DFT results

compound & case & functional & remark & distance from the sheet's mid-plane [Å] & Bader charge of N [e] & magnetic moment in the PAW sphere of N [μB] & shortest distance from the guest N to the sheet's C [Å] & largest displacement of an atom of the sheet [Å] & deformation energy of the sheet [eV] \\
\hline
one N atom on free-standing graphene with a six-carbon vacancy (one hexagon) functionalized with 6 H atoms, one per rim carbon & at the maximum of the minimum-energy path through the sheet & r2SCAN+rVV10 & bonds of the sheet break open & 0.00 & -1.35 & 0.18 & 1.32 & 1.58 & 6.53 \\